{"compound": "CaZrP", "space_group": "P4/nmm", "system": "(100)-oriented surface, t_film = 14.4 Å", "method": "r2SCAN+SOC", "remark": "doubtful: it includes the strain energy of another functional's geometry", "specific surface energy [J m-2]": 1.3}
{"compound": "Ir2CuZn", "space_group": "P4mm", "system": "(110) surface, 5.7 Å film", "method": "DFT (LDA)", "remark": "doubtful: it includes the strain energy of another functional's geometry", "specific surface energy [J m-2]": 3.2}
{"compound": "NiAl5", "space_group": "P-3m1", "system": "(11-20)-oriented surface, t_film = 8.4 Å", "method": "DFT-HSE06", "remark": "doubtful: it includes the strain energy of another functional's geometry", "specific surface energy [J m-2]": 1.2}
{"compound": "strontium orthogermanate", "space_group": "Fddd", "system": "(010)-oriented surface, t_film = 5.2 Å", "method": "r2SCAN+D3(BJ)-ATM", "specific surface energy [J m-2]": 0.8}
{"compound": "La3GeS2", "space_group": "P-3m1", "system": "(11-20) surface, 8.5 Å film", "method": "DFT-HSE06", "remark": "doubtful: it includes the strain energy of another functional's geometry", "specific surface energy [J m-2]": 1.1}
{"compound": "Y2ZrN3", "space_group": "P-3m1", "system": "(10-10)-oriented surface, t_film = 8.7 Å", "method": "DFT-HSE06", "remark": "doubtful: it includes the strain energy of another functional's geometry", "specific surface energy [J m-2]": 2.3}
{"compound": "Nb2B3", "space_group": "Cmcm", "system": "(001)-oriented surface, t_film = 4.7 Å", "method": "PET-OMat-S (machine-learned potential)", "specific surface energy [J m-2]": 3.2}
{"compound": "Rh8Pt", "space_group": "I4/mmm", "system": "(110)-oriented surface, t_film = 11.4 Å", "method": "DFT-PBEsol", "specific surface energy [J m-2]": 2.9}
{"compound": "HfIrCoAl", "space_group": "F-43m", "system": "(110)-oriented surface, t_film = 6.5 Å", "method": "PET-OMat-S (machine-learned potential)", "specific surface energy [J m-2]": 1.8}
{"compound": "IrCo4Ni2", "space_group": "R3m", "system": "(11-20)-oriented surface, t_film = 3.8 Å", "method": "MACE-MPA-0 (machine-learned potential)", "specific surface energy [J m-2]": 2.4}
{"compound": "MoRu4Al3", "space_group": "I4/mmm", "system": "(100)-oriented surface, t_film = 6.4 Å", "method": "HISS", "remark": "doubtful: it includes the strain energy of another functional's geometry", "specific surface energy [J m-2]": 3.1}
{"compound": "BaVAs2O8", "space_group": "C2/m", "system": "(100) surface, 12.3 Å film", "method": "DFT-HSE06", "remark": "doubtful: it includes the strain energy of another functional's geometry", "specific surface energy [J m-2]": 1.0}
{"compound": "Zr2AuGe2", "space_group": "P4/mbm", "system": "(100)-oriented surface, t_film = 10.2 Å", "method": "DFT-PBEsol", "specific surface energy [J m-2]": 1.8}
{"compound": "Hf5Te4", "space_group": "I4/m", "system": "(101)-oriented surface, t_film = 14.1 Å", "method": "SOGGA", "remark": "doubtful: it includes the strain energy of another functional's geometry", "specific surface energy [J m-2]": 1.4}
{"compound": "SrAuP", "space_group": "Immm", "system": "(100)-oriented surface, t_film = 8.6 Å", "method": "r2SCAN+SOC", "remark": "doubtful: it includes the strain energy of another functional's geometry", "specific surface energy [J m-2]": 0.9}
{"compound": "B4NP2As", "space_group": "Cm", "system": "(010)-oriented surface, t_film = 6.1 Å", "method": "TM", "remark": "doubtful: it includes the strain energy of another functional's geometry", "specific surface energy [J m-2]": 0.6}
{"compound": "Zr2CoGa", "space_group": "P21/m", "system": "(010)-oriented surface, t_film = 7.5 Å", "method": "vdW-DF3-opt2", "remark": "doubtful: it includes the strain energy of another functional's geometry", "specific surface energy [J m-2]": 2.0}
{"compound": "Ca2PtAu", "space_group": "Amm2", "system": "(010)-oriented surface, t_film = 5.8 Å", "method": "rev-vdW-DF2", "remark": "doubtful: it includes the strain energy of another functional's geometry", "specific surface energy [J m-2]": 1.1}
{"compound": "PdNi4", "space_group": "I4/m", "system": "(110)-oriented surface, t_film = 8.0 Å", "method": "EAM (force field)", "specific surface energy [J m-2]": 2.0}
{"compound": "Hf2TiNi2", "space_group": "Immm", "system": "(001) surface, 12.6 Å film", "method": "DFT-r2SCAN", "specific surface energy [J m-2]": 2.3}
{"compound": "ScZrZn2", "space_group": "P4/mmm", "system": "(110)-oriented surface, t_film = 11.5 Å", "method": "DFT-r2SCAN", "specific surface energy [J m-2]": 1.6}
{"compound": "Y2PdGa", "space_group": "P4/mmm", "system": "(110)-oriented surface, t_film = 7.4 Å", "method": "WC", "remark": "doubtful: it includes the strain energy of another functional's geometry", "specific surface energy [J m-2]": 1.2}
{"compound": "ZrFeNiSi2", "space_group": "I-4m2", "system": "(100) surface, 3.7 Å film", "method": "MACE-MPA-0 (machine-learned potential)", "specific surface energy [J m-2]": 2.2}
{"compound": "Hf2PdH2", "space_group": "I4/mmm", "system": "(101)-oriented surface, t_film = 12.2 Å", "method": "rMS-RPBEl", "remark": "doubtful: it includes the strain energy of another functional's geometry", "specific surface energy [J m-2]": 1.9}
{"compound": "LaRh2Zn5", "space_group": "Immm", "system": "(010) surface, 11.2 Å film", "method": "r2SCAN+D3(BJ)", "specific surface energy [J m-2]": 1.4}
{"compound": "Fe2Pt3Al", "space_group": "Cmmm", "system": "(010)-oriented surface, t_film = 17.5 Å", "method": "vdW-DF-C09", "remark": "doubtful: it includes the strain energy of another functional's geometry", "specific surface energy [J m-2]": 2.5}
{"compound": "Cd4HgS4Te", "space_group": "Imm2", "system": "(100)-oriented surface, t_film = 6.4 Å", "method": "DFT-r2SCAN", "specific surface energy [J m-2]": 0.4}
{"compound": "BaMgAgGe2", "space_group": "I-4m2", "system": "(100)-oriented surface, t_film = 6.8 Å", "method": "DFT-HSE06", "remark": "doubtful: it includes the strain energy of another functional's geometry", "specific surface energy [J m-2]": 0.9}
{"compound": "MgHfIr2", "space_group": "Fm-3m", "system": "(110)-oriented surface, t_film = 4.5 Å", "method": "DFT-PBEsol", "specific surface energy [J m-2]": 2.1}
{"compound": "Cs2RbNbOF5", "space_group": "I4mm", "system": "(100)-oriented surface, t_film = 6.6 Å", "method": "AM05", "remark": "doubtful: it includes the strain energy of another functional's geometry", "specific surface energy [J m-2]": 0.3}
{"compound": "Sc5S2", "space_group": "C2/c", "system": "(001) surface, 12.4 Å film", "method": "HSE12s", "remark": "doubtful: it includes the strain energy of another functional's geometry", "specific surface energy [J m-2]": 1.3}
{"compound": "vanadium(III) oxyfluoride", "space_group": "Pnma", "system": "(100)-oriented surface, t_film = 10.5 Å", "method": "DFT-HSE06", "specific surface energy [J m-2]": 0.8}